AM05 predicts that WRe4Al intermetallic [F-43m] has a D(E) averaged from about 0.4 eV below to about 0.4 eV above E_F of 0.814 states/eV per atom.

r2SCAN predicts that Mo2FeCoIr4 intermetallic [Pmmm] (superlattice with 2/2 periodicity) has an avg. distance from Co to its 12 NNs of 2.676 Å.

PBEsol predicts that BeMg2SSe2 [Imm2] has an electron effective mass of 0.24 m₀.

AM05 gives MnCo2 intermetallic [Fd-3m] (remark: doubtful: it includes the strain energy of another functional's geometry) a formation energy of 0.16 eV/atom.